formula & symmetry & system & functional & remark & result & measured \\
\hline
Ge2Pd3Ru3Si & No. 174 & - & r2SCAN meta-GGA & - & V/N 14.6 A^3/atom & - \\
PtWZr6 & No. 139 & cell parameters taken from Nb6WPt & MACE-MPA-0 (machine-learned potential) & - & lowest ω_opt(Γ) (< 0 if imaginary) 105.1 1/cm & - \\
F8InPt2 & No. 12 & +3% biaxial strain in (010), no Poisson relaxation & PET-OMat-S (machine-learned potential) & - & strain energy per atom 7.869 meV/atom; half-trace of the in-plane stress tensor (compression negative) 2.314 GPa & - \\
ferroelectric LiO3Ta & - & +1.6% (10-10) biaxial strain & DFT (PBEsol) & - & theoretical VBM–CBM gap 3.67 eV & unstrained LiO3Ta (R3c): band gap 4.7 eV \\
SrAgO2 & C2/m & +2.4% uniaxial strain along [001] & SOGGA11-X & - & theoretical VBM–CBM gap 3.28 eV & - \\
Se3W & No. 221 & +2.4% biaxial strain in (001), no Poisson relaxation & r2SCAN meta-GGA & without LO-TO splitting & highest phonon wavenumber at q = 0 (without LO–TO splitting) 209 1/cm & - \\
S2Se2Te3Y4 & No. 5 & - & TM & doubtful & directionally averaged hole effective mass (harmonic mean) 0.644 m_e & - \\
CrB-type ScSi & - & -2% strain applied along the [010] axis & DFT-LDA & - & V/N 17.0 A^3/atom & - \\
Cu2LaS4Y & No. 164 & +0.75% (11-20) biaxial strain & PET-OMat-S+D3(BJ) (machine-learned potential) & - & V/N 26.9 A^3/atom & - \\
Pt2Mo-type MoNi2 & - & - & r2SCAN meta-GGA & - & lowest ω_opt(Γ) (< 0 if imaginary) 155.0 1/cm & - \\
AuCuZn4 & No. 123 & - & HSE06 hybrid DFT & doubtful: it includes the strain energy of another functional's geometry & enthalpy of formation -0.11 eV/atom & - \\
As2In3N & No. 156 & +2% biaxial strain in (10-10), no Poisson relaxation & SCAN & - & theoretical VBM–CBM gap 0.00 eV & - \\
Ni2In2Ge & P-3m1 & - & DFT (PBEsol) & - & room-temperature resistivity 12.6 uOhm cm & - \\
Zn3Zr & No. 221 & - & MACE-MPA-0 (machine-learned potential) & - & V/N 17.0 A^3/atom & - \\
CuGeTi2 & No. 123 & - & DFT (PBEsol) & - & Debye temperature (elastic) 381.1 K & - \\
SSnTe & No. 24 & -1% strain applied along the [100] axis & PBEsol+D3 & doubtful: it relaxed to a cell whose proportions differ from the given one's by over 8% & strain energy per atom 0.282 meV/atom; σ (uniaxial, tension positive) -0.279 GPa & - \\
Co2SnZr2 & No. 65 & - & MACE-MPA-0 (machine-learned potential) & without LO-TO splitting & highest phonon wavenumber at q = 0 (without LO–TO splitting) 228 1/cm & - \\
CdCuOS & P4/nmm & - & HSE06 hybrid DFT & doubtful: it relaxed to a cell whose proportions differ from the given one's by over 8% & enthalpy of formation -0.42 eV/atom & - \\
3R-AlCuO2 & - & -1% (11-20) biaxial strain & mBJ & - & theoretical lowest direct band-gap energy E_dir 3.211 eV & - \\
AlB2GaSb4 & No. 25 & +3% (001) biaxial strain & AM05 & - & V/N 24.0 A^3/atom & - \\
Ag3BiMg2O6 & No. 12 & - & r2SCAN meta-GGA & doubtful & directionally averaged hole effective mass (harmonic mean) 1.173 m_e & - \\
C5Mo2Si2Ti & No. 160 & +2% (0001) biaxial strain & DFT (PBEsol) & - & average DOS within approximately ±0.2 eV of the Fermi level 0.407 states/eV per atom; strain energy per atom 10.30 meV/atom; half-trace of the in-plane stress tensor (compression negative) 6.891 GPa & - \\
In2GaTe3 & P-3m1 & +2% biaxial strain in the (0001) plane & DFT-LDA & - & average DOS within approximately ±0.2 eV of the Fermi level 0.407 states/eV per atom & - \\
BeTe & No. 164 & - & rev-vdW-DF2 & - & V/N 23.5 A^3/atom & - \\
WMoGeSi3 & P4/mmm & - & MS-B86bl & - & enthalpy of formation -0.31 eV/atom & - \\
Ge3S4Sn & No. 156 & - & DFT-LDA & - & enthalpy of formation -0.30 eV/atom & - \\
AgScSeTe & No. 166 & at 0.5 GPa & r2SCAN meta-GGA & - & lowest ω_opt(Γ) (< 0 if imaginary) 56.11 1/cm; orientationally averaged electronic relative permittivity εr,∞ 11.29; directionally averaged long-wavelength refractive index 3.360 & - \\
MgZrN2 & R-3m & -1% biaxial strain in the (0001) plane & r2SCAN meta-GGA & without LO-TO splitting & highest phonon wavenumber at q = 0 (without LO–TO splitting) 654 1/cm & - \\
KLaO2 & No. 194 & - & HSE06 hybrid DFT & doubtful & electron effective mass m* 0.50 m_e & - \\
Mg2Zr3 & No. 166 & cell parameters taken from Ti3Mg2 & MACE-MPA-0 (machine-learned potential) & - & lowest ω_opt(Γ) (< 0 if imaginary) 127.7 1/cm & - \\
Hf2Ni3Pt3Zn3Zr & No. 44 & - & r2SCAN+rVV10 & - & enthalpy of formation -0.67 eV/atom & - \\
pyrite-type O2Pb & - & shear strain of +4.5% between the [110] and [001] directions & DFT-LDA & - & lowest ω_opt(Γ) (< 0 if imaginary) 21.04 1/cm & - \\